DFT results

formula & symmetry & case & theory & theoretical smallest direct gap [eV] \\
\hline
ordered Sc0.5Al0.5N & P-4m2, #115 & +1% (110) biaxial strain & HSE & 4.219 \\